At the ωB97M-V/SMD//B3LYP-D4 level, F⁻-induced Si–C bond rupture in Si(OH)$_{3}$-CH$_{2}$SiH$_{3}$ (a molecular model of SiC or SiCO) in aqueous media (extra explicit waters: 4, etchant: 1 M, mechanism: associative) (remark: this method missed its lab check) shows an activation free energy at 25 °C (largest rise from the reactants or any earlier minimum) of 136.5 kJ mol⁻¹, a common logarithm of the transition-state theory (TST) rate per bond per second in 1 molar etchant at 25 °C of -11.1 and a log_10 of the second-order transition-state theory rate constant per bond in M⁻¹ s⁻¹ (25 °C, dilute limit) of -11.1. At the r2SCAN-D4/SMD//B3LYP-D4 level, F⁻-induced Nb–O bond scission in the Nb₂O₅ model cluster NbO(OH)₂-ONbO(OH)₂ in water (pathway other than the lowest located, new ligand first coordinates at the metal center, 3 additional waters treated explicitly, 1 molar etchant) (remark: this method missed its lab check; the metal has fewer neighbors than in many solids, so may react far more easily than its film; the metal may hold too few waters; ωB97M-V's barriers on metals are below measured ones; forms with a further bridge, which can be much lower, were left out) shows an activation free energy at 25 °C (largest rise from the reactants or any earlier minimum) of 49.0 kJ mol⁻¹. At the r2SCAN-D4/SMD//B3LYP-D4 level, the reaction in water in which HF, acting with H$_{3}$PO$_{4}$, cleaves the Si–O bond of a Si(OSiH$_{3}$)F$_{2}$-OSiH$_{3}$ cluster used to model SiO$_{2}$ (3 more waters included explicitly, 1 mol dm⁻³ etchant with its components already associated, proceeds associatively) (remark: this method missed its lab check) shows an activation free energy at 25 °C (largest rise from the reactants or any earlier minimum) of 47.2 kJ mol⁻¹ and a log10 of the Eyring rate constant per bond (s⁻¹) at 25 °C and 1 M preassociated etchant of 4.5. According to ωB97M-V/C-PCM//B3LYP-D4, the breaking of the silicon-silicon bond in Si(SiH$_{3}$)F$_{2}$-SiH$_{3}$ (a molecular model of silicon) by the HF$_{2}$⁻ ion in water (extra explicit waters: 3, etchant: 1 M, mechanism: associative) (remark: this method missed its lab check) has an activation free energy at 25 °C (largest rise from the reactants or any earlier minimum) of 66.1 kJ mol⁻¹ and a common logarithm of the transition-state theory (TST) rate per bond per second in 1 molar etchant at 25 °C of 1.2. According to ωB97M-V/C-PCM//B3LYP-D4, HF-induced splitting of Si(OH)F$_{2}$-OSi(OH)$_{3}$ (SiO$_{2}$ model cluster) at its Si–O bond under aqueous conditions (3 additional explicit water molecules, 1 M etchant, associative pathway, not the lowest path found) (remark: this method missed its lab check) has an activation free energy at 25 °C (largest rise from the reactants or any earlier minimum) of 42.3 kJ mol⁻¹. At the PBE0-D3(BJ)/SMD//B3LYP-D4 level, HF$_{2}$⁻-induced Ga–O cleavage of the anionic gallium silicate cluster model [Ga(OH)$_{3}$-OSi(OH)$_{3}$]⁻ in water (extra explicit waters: 3, etchant: 1 M, path: new group binds to the metal first) (remark: this method missed its lab check; continuum solvation is poor at so high a charge; the metal has fewer neighbors than in many solids, so may react far more easily than its film; the metal may hold too few waters; ωB97M-V's barriers on metals are below measured ones; forms with a further bridge, which can be much lower, were left out) shows an activation free energy at 25 °C (largest rise from the reactants or any earlier minimum) of 43.3 kJ mol⁻¹ and a common logarithm of the transition-state theory (TST) rate per bond per second in 1 molar etchant at 25 °C of 5.2. At the ωB97M-V/SMD//B3LYP-D4 level, HF$_{2}$⁻-mediated Si–N bond breaking in the Si(NHSiH$_{3}$)$_{2}$(NH$_{2}$)-NH$_{2}$ cluster model of silicon nitride in water (3 additional explicit water molecules, 1 M etchant, associative pathway, not the lowest path found) (remark: this method missed its lab check; ωB97M-V's Si-N barriers are far below those from measured etch rates) shows an activation free energy at 25 °C (largest rise from the reactants or any earlier minimum) of 35.4 kJ mol⁻¹. According to r2SCAN-D4/SMD//B3LYP-D4, the aqueous cleavage of the Ge-O bond of GeH3-OH by H3PO4 (3 further explicit waters, etchant at 1 mol/L, associative path) (remark: this method missed its lab check) has an activation free energy at 25 °C (largest rise from the reactants or any earlier minimum) of 47.8 kJ mol⁻¹ and a common logarithm of the transition-state theory (TST) rate per bond per second in 1 molar etchant at 25 °C of 4.4. According to r2SCAN-D4/SMD//B3LYP-D4, the aqueous cleavage of the Ga-O bond of Ga(OH)2(H2O)-OZn(OH)(H2O)2 (a cluster model of an oxide of In, Ga, Zn or Sn, such as IGZO or ITO) by acid hydrolysis with H3O⁺ (3 further explicit waters, etchant at 1 mol/L, hydrolysis) (remark: this method missed its lab check; the metal has fewer neighbors than in many solids, so may react far more easily than its film; the metal may hold too few waters; ωB97M-V's barriers on metals are below measured ones; forms with a further bridge, which can be much lower, were left out) has an activation free energy at 25 °C (largest rise from the reactants or any earlier minimum) of 64.1 kJ mol⁻¹ and a common logarithm of the transition-state theory (TST) rate per bond per second in 1 molar etchant at 25 °C of 1.6. At the PBE0-D3(BJ)/SMD//B3LYP-D4 level, the aqueous cleavage of the In-O bond of In(OH)2(H2O)-OIn(OH)2(H2O) (a cluster model of In2O3) by HCl (3 further explicit waters, etchant at 1 mol/L, its parts already together, a path on which the metal first binds the new group) (remark: this method missed its lab check; the metal has fewer neighbors than in many solids, so may react far more easily than its film; the metal may hold too few waters; ωB97M-V's barriers on metals are below measured ones; forms with a further bridge, which can be much lower, were left out) shows an activation free energy at 25 °C (largest rise from the reactants or any earlier minimum) of 28.7 kJ mol⁻¹ and a log10 of the Eyring rate constant per bond (s⁻¹) at 25 °C and 1 M preassociated etchant of 7.8. At the LC-ωPBE-D3(BJ)/SMD//B3LYP-D4 level, the aqueous cleavage of the Ge-H bond of GeH(GeH3)2-H (a cluster model of germanium) by F⁻ (no further explicit waters, etchant at 1 mol/L, direct path with no adduct) (remark: this method missed its lab check; rough, as its top isn't a saddle; with so few waters the separated reactants lie too high, so the etchant seems too reactive; ωB97M-V's barriers for Ge and SiGe are far above those from measured etch rates) shows an activation free energy at 25 °C (largest rise from the reactants or any earlier minimum) of 125.5 kJ mol⁻¹ and a common logarithm of the transition-state theory (TST) rate per bond per second in 1 molar etchant at 25 °C of -9.2. At the r2SCAN-D4/SMD//B3LYP-D4 level, the breaking of the silicon-silicon bond in Si(OH)$_{3}$-SiH$_{3}$ (a molecular model of silicon) by the HF$_{2}$⁻ ion in water (4 additional explicit water molecules, 1 M etchant, associative pathway, not the lowest path found) (remark: this method missed its lab check) shows an activation free energy at 25 °C (largest rise from the reactants or any earlier minimum) of 50.4 kJ mol⁻¹. At the LC-ωPBE-D3(BJ)/SMD//B3LYP-D4 level, Ge–H bond oxidation in GeH(GeH$_{3}$)$_{2}$-H (Ge cluster model) by aqueous HO$_{2}$⁻ (4 additional explicit water molecules, 1 M etchant, single-step oxidation) (remark: this method missed its lab check; B3LYP-D4 and ωB97M-V disagree, so the saddle may be misplaced; ωB97M-V's barriers for Ge and SiGe are far above those from measured etch rates) shows an activation free energy at 25 °C (largest rise from the reactants or any earlier minimum) of 153.9 kJ mol⁻¹ and a common logarithm of the transition-state theory (TST) rate per bond per second in 1 molar etchant at 25 °C of -14.2. At the r2SCAN-D4/SMD//B3LYP-D4 level, the cleavage of the Si–O bond in Si(OH)F$_{2}$-OH by aqueous HF (extra explicit waters: 3, etchant: 1 M, mechanism: associative) (remark: this method missed its lab check) shows an activation free energy at 25 °C (largest rise from the reactants or any earlier minimum) of 25.7 kJ mol⁻¹ and a common logarithm of the transition-state theory (TST) rate per bond per second in 1 molar etchant at 25 °C of 8.3. According to ωB97M-V/SMD//B3LYP-D4, the aqueous oxidation of the Si-Si bond of Si(GeH3)(SiH3)(OH)-SiH3 (a cluster model of SiGe) by peracetic acid (3 further explicit waters, etchant at 1 mol/L, multistep oxidation) (remark: this method missed its lab check) has an activation free energy at 25 °C (largest rise from the reactants or any earlier minimum) of 92.4 kJ mol⁻¹, a common logarithm of the transition-state theory (TST) rate per bond per second in 1 molar etchant at 25 °C of -3.4 and a log_10 of the second-order transition-state theory rate constant per bond in M⁻¹ s⁻¹ (25 °C, dilute limit) of -3.4. According to PBE0-D3(BJ)/SMD//B3LYP-D4, aqueous-phase HF attack on a GeH(GeH$_{3}$)$_{2}$–H cluster representing germanium with cleavage of the Ge–H bond (no further explicit waters, etchant at 1 mol/L, direct path with no adduct) (remark: this method missed its lab check; ωB97M-V's barriers for Ge and SiGe are far above those from measured etch rates) has an activation free energy at 25 °C (largest rise from the reactants or any earlier minimum) of 171.7 kJ mol⁻¹ and a common logarithm of the transition-state theory (TST) rate per bond per second in 1 molar etchant at 25 °C of -17.3. At the LC-ωPBE-D3(BJ)/SMD//B3LYP-D4 level, the aqueous cleavage of the Si-C bond of Si(OH)3-CH2OH (a cluster model of a low-k film, as made or after a plasma) by HF (extra explicit waters: 3, etchant: 1 M, mechanism: associative) (remark: this method missed its lab check) shows an activation free energy at 25 °C (largest rise from the reactants or any earlier minimum) of 153.7 kJ mol⁻¹ and a common logarithm of the transition-state theory (TST) rate per bond per second in 1 molar etchant at 25 °C of -14.1. According to LC-ωPBE-D3(BJ)/SMD//B3LYP-D4, the aqueous cleavage of the Si-Si bond of SiH3-SiH3 (a cluster model of silicon) by HF2⁻ with NH4⁺ (alternative to the most favorable pathway found, direct with no intermediate adduct, 3 additional explicit H₂O, 1 M preformed etchant complex) (remark: this method missed its lab check) has an activation free energy at 25 °C (largest rise from the reactants or any earlier minimum) of 119.3 kJ mol⁻¹. According to ωB97M-V/C-PCM//B3LYP-D4, the aqueous cleavage of the Si-Si bond of Si(SiH3)2(OH)-SiH3 (a cluster model of silicon) by HF2⁻ (3 further explicit waters, etchant at 1 mol/L, an alternative to the lowest path found, associative path) (remark: this method missed its lab check) has an activation free energy at 25 °C (largest rise from the reactants or any earlier minimum) of 79.5 kJ mol⁻¹. At the r2SCAN-D4/SMD//B3LYP-D4 level, the bond-breaking attack of aqueous HF$_{2}$⁻ on the Si–Cl bond of a Si(OSiH$_{3}$)(OH)$_{2}$-Cl cluster modeling a residual Cl impurity in SiO$_{2}$ (extra explicit waters: 3, etchant: 1 M, mechanism: associative) (remark: this method missed its lab check) shows an activation free energy at 25 °C (largest rise from the reactants or any earlier minimum) of 28.9 kJ mol⁻¹ and a common logarithm of the transition-state theory (TST) rate per bond per second in 1 molar etchant at 25 °C of 7.7. According to ωB97M-V/SMD//B3LYP-D4, the Si–O bond-breaking reaction of Si(OH)$_{3}$-OAl(OH)$_{2}$(H$_{2}$O) (a molecular model of aluminum silicate) with HF and H$_{3}$O⁺ acting together in water (3 more waters included explicitly, 1 mol dm⁻³ etchant with its components already associated, proceeds associatively) (remark: this method missed its lab check; the metal has fewer neighbors than in many solids, so may react far more easily than its film; the metal may hold too few waters; forms with a further bridge, which can be much lower, were left out) has an activation free energy at 25 °C (largest rise from the reactants or any earlier minimum) of 61.6 kJ mol⁻¹ and a log10 of the Eyring rate constant per bond (s⁻¹) at 25 °C and 1 M preassociated etchant of 2.0. According to ωB97M-V/SMD//B3LYP-D4, aqueous Si–N cleavage of the Si(NH$_{2}$)$_{3}$-NH$_{2}$ cluster model of SiN_x with water as the reactant and H$_{3}$PO$_{4}$ as the promoter (3 additional explicit water molecules, 1 M etchant, associative pathway, not the lowest path found) (remark: this method missed its lab check; ωB97M-V's Si-N barriers are far below those from measured etch rates) has an activation free energy at 25 °C (largest rise from the reactants or any earlier minimum) of 38.7 kJ mol⁻¹. According to ωB97M-V/C-PCM//B3LYP-D4, the H$_{3}$PO$_{4}$-assisted hydrolysis of the Si–Si bond in the silicon cluster model SiH(SiH$_{3}$)(OH)-SiH$_{3}$ in aqueous solution (extra explicit waters: 3, etchant: 1 M, mechanism: associative) (remark: this method missed its lab check) has an activation free energy at 25 °C (largest rise from the reactants or any earlier minimum) of 108.8 kJ mol⁻¹ and a common logarithm of the transition-state theory (TST) rate per bond per second in 1 molar etchant at 25 °C of -6.3. At the ωB97M-V/SMD//B3LYP-D4 level, acid-promoted hydrolysis of the Hf–N linkage in Hf(OH)$_{3}$-NHHf(OH)$_{3}$, a molecular model of surface-oxidised hafnium nitride, by H$_{3}$O⁺ in the aqueous phase (hydrolysis reaction, 3 additional explicit waters, etchant concentration 1 mol/L) (remark: this method missed its lab check; rough, as its top isn't a saddle; the metal has fewer neighbors than in many solids, so may react far more easily than its film; the metal may hold too few waters; ωB97M-V's barriers on metals are below measured ones; forms with a further bridge, which can be much lower, were left out) shows an activation free energy at 25 °C (largest rise from the reactants or any earlier minimum) of 60.8 kJ mol⁻¹ and a common logarithm of the transition-state theory (TST) rate per bond per second in 1 molar etchant at 25 °C of 2.1.